DFT results

HfO$_2$:(La,Nb) in the polar Pca2₁ phase, on 6.25% and 6.25% of cation sites respectively, (001)-oriented film, ε = -2% (biaxial), one Hf$_{28}$La$_2$Nb$_2$O$_{64}$ special quasirandom structure, monodomain, x1 along the long cell axis, x3 along P referenced to fluorite by LDA (remark: not checked against measurements) => elastic tensor component C$_{44}$ 92 GPa, elastic tensor component C$_{55}$ 100 GPa, elastic tensor component C$_{66}$ 147 GPa
PtAl [P213], free-standing 1.72 nm thick (110) film, 30 atomic layers, both faces Al-terminated and cut 0.65 Å above the next Al/Pt layer by RPBE on rescaled r2SCAN geometries => N(E$_F$) 0.316 states/(eV atom)
zircon (ZrSiO$_4$), P$_{\mathrm{Si}}$ center, charge +1, atom: O with 1 P at 1.54 Å and 2 Zr at 2.23 to 2.36 Å, 1.5 Å from the defect by r2SCAN ΔSCF (remark: such values missed their lab check) => O 1s XPS chemical shift relative to the defect-free host 1.37 eV, O 1s initial-state CLS vs. defect-free bulk 1.18 eV, screening contribution to the O 1s binding-energy shift with respect to the pristine crystal 0.19 eV
vitreous Si$_4$O$_5$N$_2$, reaction Si-O + NH3 → Si-NH2 + H-O of one molecule with one Si-O bond, product state for one representative 1.61 Å bond, attacked Si coordinated to 3 O and 1 N, leaving O coordinated to 2 Si at 149° to that bond by r2SCAN+rVV10 (remark: a learned potential made the glass; other bonds change too) => attacked-Si Bader charge 3.20 e, Bader charge of the leaving oxygen -1.42 e, partial charge (Bader) on the molecule's N -1.69 e, Bader charge on the transferred H atom 0.61 e